Crystal & Symmetry & System & Functional & Remark & Result \\
\hline
AuCu3-type YIn3 & Pm-3m & averaged over orientations, single crystal with fully diffuse surfaces & RPBE + a Boltzmann size-effect model & not checked against measurements; its bulk resistivity comes from a calculation that missed its lab check & thin-film resistivity at 295 K (5 nm thick) 26.7 μΩ cm; thin-film resistivity at 295 K (10 nm thick) 21.0 μΩ cm; thin-film resistivity at 295 K (20 nm thick) 18.0 μΩ cm; thin-film resistivity at 295 K (50 nm thick) 16.3 μΩ cm \\
h-TiAl$_{2}$ & - & (001) top surface, current along [100], single crystal, fully diffuse surfaces, setting with a < b & r2SCAN + a Boltzmann size-effect model & not checked against measurements; its bulk resistivity comes from a calculation that missed its lab check & thin-film resistivity at 295 K (5 nm thick) 20.9 μΩ cm; thin-film resistivity at 295 K (10 nm thick) 16.6 μΩ cm; thin-film resistivity at 295 K (20 nm thick) 14.2 μΩ cm \\